* (100) germanium with a 2×1 dimer reconstruction and every dimer atom singly F-terminated, etch step (*Ge)2(*GeF)GeF + HF(g) → (*Ge)(*GeF)GeF2 + *GeH (HF breaking the Ge-Ge back bond), simulation box with 1.28 nm² in-plane area: transition-state theory on HSE06-D3(BJ)//r2SCAN+rVV10 with a ωB97M-V cluster correction (remark: r2SCAN+rVV10 missed its lab check on barriers) log10 of the reaction rate per free site in s⁻¹ from the gas phase at 1 Torr and 25 °C -19.2, log10 of the reaction rate per free site in s⁻¹ from the gas phase at 1 Torr and 250 °C -9.7, log10 of the reaction rate per free site in s⁻¹ from the gas phase at 1 Torr and 600 °C -4.5, base-10 logarithm of the first-order rate constant in s⁻¹ for reaction of the adsorbed reactant at 25 °C -17.4, base-10 logarithm of the first-order rate constant in s⁻¹ for reaction of the adsorbed reactant at 250 °C -4.6, base-10 logarithm of the first-order rate constant in s⁻¹ for reaction of the adsorbed reactant at 600 °C 2.3
* α-cristobalite SiO2(101) with 4.9 Q3 silanols (single Si-OH) per nm², reaction O-Zr(C5H5)(NMe2)2* + O3 → O-Zr(NMe2)2(C5H5O3)* (oxidant's insertion; following O-H* + ZrCp(NMe2)3 → O-Zr(C5H5)(NMe2)2* + HNMe2; the grafted Zr is bonded to one O of the surface), slab model with a 1.63 nm² lateral cell: transition-state theory on rev-vdW-DF2//r2SCAN+rVV10 (remark: not checked against measurements; one determinant describes ozone poorly) log10 of the reaction rate per free site in s⁻¹ from the gas at 1 Torr and 100 °C 3.0, log10 of the reaction rate per free site in s⁻¹ from the gas at 1 Torr and 200 °C 2.6, log10 of the reaction rate per free site in s⁻¹ from the gas at 1 Torr and 300 °C 2.3, log10 of the reaction rate per free site in s⁻¹ from the gas at 1 Torr and 400 °C 2.2